The (11-20) surface of Al5P2As3 (space group R3m) (4.0 Å film) was studied in DFT-PBE, where its ionization energy equals 5.8 eV.
Within DFT-r2SCAN, Bi incorporated on the Zr sublattice (site 1 of 2) in a sheet of BrClN2Zr2 (sublattice concentration 1/8) (remark: doubtful) is found to have an ionization energy of 6.8 eV.
The (11-20) face of AsGa2P (space group P3m1) (3.9 Å thin film) was studied in LDA+SOC, where its ionization energy equals 5.8 eV.
The (11-20) surface of GeSnSSe (space group R3m) (8.0 Å film) was studied in DFT (LDA), where its ionization energy equals 4.9 eV.
The (010) face of GeSi2 (space group Imm2) (5.9 Å layer with hydrogen surface passivation) was studied in HSE06@PBE, where its ionization energy equals 5.2 eV.
Measurements on CdSe (phase not stated) find an ionisation energy of 6.62 eV (single crystal, (110) face, 1x1 surface). Within PBE+D4, the (110) surface of zinc-blende CdSe (space group F-43m) (6.5 Å film) is found to have an ionization energy of 5.6 eV.
The (110) face of CuSe2Tl (space group I-42d) (4.1 Å thin film) was studied in HSEsol, where its ionization energy equals 5.4 eV.
Within DFT-PBEsol, the (010) face of O5Ta2 (space group Cmmm) (19.5 Å thin film) is found to have an ionization energy of 5.6 eV.